Simulation summary

## 4H-copper (0001) in P63/mmc, no. 194, slab thickness = 10.5 Å
GGA-PBE results
vacuum work function: 4.74 eV
experiment: Cu (Fm-3m): work function = 4.65 eV (clean metal electrode)

## NiAs-type chromium antimonide (11-20), slab thickness = 8.0 Å
GGA-PBE results
vacuum work function: 4.57 eV